Computed values

| compound | symmetry | method | cell volume per atom [Å³/atom] |
|---|---|---|---|
| Ba₂BiTaO₆ | C2/m | r2SCAN0 | 15.5 |